First-principles data

Compound  Theory  Remark  Migration barrier of the pair of substitutional Cu and a vacancy on Al sites (along [-111]) [eV]  Migration barrier of the pair of substitutional Cu and a vacancy on Al sites (along [1-45]) [eV]  Migration barrier of the Cu interstitial or interstitialcy (along [-111]) [eV]  Migration barrier of the Cu interstitial or interstitialcy (along [1-45]) [eV]
intergranular diffusion of Cu in fcc Al along the (321)[-111] symmetric tilt CSL boundary (Σ7)  RPBE  the same calculation in r2SCAN missed its lab check  0.74  0.74  0.75  0.75